Computed values

Q: What does DFT-PBE give for a substitutional arsenic impurity at the oxygen site (As_O) (site 1 of 6) in monoclinic LaGd₃O₆ in Pm, monoclinic (1/18 substitution)?
A: The M_tot per cell is 64 μ_B and the maximum local spin moment is 6.800 μ_B.